First-principles data

compound; system; functional; remark; result
unsupported (100) slab of rutile TiO2 (space group P42/mnm) containing 6 cation layers; 1 × (one O → 2 Cl) per face, 2×2 cell, 54 Å²; one-shot HSE06 on r2SCAN+rVV10 orbitals and geometries; not checked against measurements; "γ_surf (mean of both faces, relative to the crystal and free HCl and H2O at 0 K) 0.6 J/m2; reaction energy ΔE_r of the pristine film with HCl, releasing H2O, per O replaced by 2 Cl (negative if favourable) -0.506 eV; ΔIP vs. bare film (bulk VBM reference, mean of both surfaces) 0.37 eV"
a free-standing (111) film of 5 cation layers cut from non-polar orthorhombic (Pbcn) Hf0.5Zr0.5O2; indexed on a 4.9 × 5.7 × 5.2 Å cell, Hf and Zr in alternate planes, with 2 × (O replaced by 2 F) on each face per 48 Å² cell; r2SCAN+rVV10; not checked against measurements; "γ_surf (mean of both faces, relative to the crystal and free HF and H2O at 0 K) -0.1 J/m2; excess energy over the bulk monoclinic (P21/c) polymorph and free HF and H2O molecules at 0 K 98.8 meV per cation; E(parent bulk) − E(monoclinic P21/c bulk) 131.9 meV per cation; vacuum-level difference ΔE_vac between the two sides (absolute value) 0.06 eV"